formula; space group; case; functional; remark; result
spinel V2MnO4; -; -; PBEsol; not the ground state; lowest optical phonon at the zone centre (negative if imaginary) -138.8 cm⁻¹
H4SnP2F2; C2/m; -3% equibiaxial strain in (001), other strain components zero; HSE06+D3(BJ); -; calculated band gap 2.33 eV
Mg2Hg5Te7; R3m; -; r²SCAN; -; volume 35.0 Å³ per atom
CuTlTe2; I-42d; on the lattice of CuInTe2; LDA; -; density of states within about 0.2 eV of the Fermi level 0.090 states/eV per atom
Cu2GeSTe2; Imm2; [001] axis strained uniaxially by -1.5%; PET-OMat-S (machine-learned potential); -; volume 24.3 Å³ per atom
Pt5Zn; C2/m; -; PET-MAD-S 1.6 (machine-learned potential); -; volume 15.1 Å³ per atom
Ga3In2As4Sb; R3m; -; optB88-vdW; doubtful: it includes the strain energy of another functional's geometry; energy of formation -0.19 eV per atom
ScAlN2; P-4m2; at 8 GPa; r2SCANh; -; calculated smallest direct gap 4.125 eV